Simulation summary

Formula & Symmetry & System & Functional & Remark & Result \\
\hline
(1 0 0)-oriented K$_{4}$IrO$_{4}$ surface & No. 87 & 11.7 Å thick & DFT (PBEsol) & - & specific surface energy 0.54 J m-2 \\
Co$_{2}$NiPtSi$_{8}$ & No. 10 & - & DFT (PBE) & - & electronic density of states near the Fermi level (within about 0.4 eV) 0.212 states/eV per atom; mixing energy relative to CoNiSi$_{4}$ and CoPtSi$_{4}$ in the R$\bar{3}$m structure 9.225 meV/atom \\
Hf$_{3}$SSe$_{5}$ & No. 156 & As dopant on a Se site (site 4 of 5), 5% As-doped & PBE+D3(BJ) & - & cell length a 3.697 Å; unit-cell edge length c 17.90 Å; average distance from the dopant site to its 3 nearest neighbors 2.650 Å; volumetric strain based on volume per atom -0.857 % \\
SnGe$_{5}$N$_{8}$ & No. 166 & O dopant on a N site (next to 4 Ge), 1 out of 16 & DFT (PBE) & - & energy of substitution -1.73 eV \\
MgSn2O5 & Cmcm & - & SevenNet-l3i5 (machine-learned potential) & - & heat of formation -1.88 eV atom⁻¹ \\
(0 1 0)-oriented β-NaFeO2-type lithium indium selenide surface & - & 8.6 Å thick & PBEsol+D3 & - & valence band maximum below the vacuum level 6.11 eV \\
(0 1 0)-oriented titanium monosilicide surface & No. 65 & 4.2 Å thick & r2SCAN meta-GGA & - & E$_{vac}$ − E$_{F}$ 3.58 eV \\
Cs2GeI6 & Fm-3m & - & MACE-MPA-0+D3(BJ) (machine-learned potential) & - & average volume per atom 41.5 A^3/atom \\
CaGa$_{2}$ & - & thin (10$\bar{1}$0)-oriented layer, thickness of about 8 Å, with substitution of the outermost Ga by In & DFT-LDA & - & E$_{vac}$ − E$_{F}$ 4.50 eV \\
ScNb$_{2}$VB$_{4}$ & No. 38 & Cr dopant on a vanadium site, 1 out of 4 & DFT (PBE) & - & cell length a 6.208 Å; lattice parameter b 3.299 Å; unit-cell edge length c 8.712 Å; average distance from the dopant site to its 6 nearest neighbors 2.329 Å; volumetric strain based on volume per atom -0.490 % \\
P$_{2}$TaNbO$_{8}$ & No. 71 & - & HSE06 hybrid DFT & doubtful: it includes the strain energy of another functional's geometry & mixing energy relative to PTaO$_{4}$ and PNbO$_{4}$ in the Cmmm structure -6.019 meV/atom \\
WSiC$_{2}$ & No. 186 & Ga dopant on a Si site, 25% Ga-doped & DFT-LDA & - & electronic density of states near the Fermi level (within about 0.4 eV) 0.431 states/eV per atom \\
InGaAl2N4 & P3m1, no. 156 & - & SevenNet-l3i5 (machine-learned potential) & - & heat of formation -0.75 eV atom⁻¹ \\
KO3Cl phase II & R3m & (11-20) surface, 14.3 Å film & r2SCAN meta-GGA & - & ⟨d$_{NN}$⟩ 1.755 Å; z$_{max}$ − z$_{min}$ of the slab's atomic positions 13.24 Å; minimum atomic pair distance r$_{min}$ 1.490 Å \\
CaCo2O4 & Cmcm & - & DFT-LDA & - & heat of formation -1.86 eV atom⁻¹ \\
Hf$_{3}$CN$_{2}$ & No. 71 & - & DFT (PBEsol) & - & electronic density of states near the Fermi level (within about 0.4 eV) 0.254 states/eV per atom \\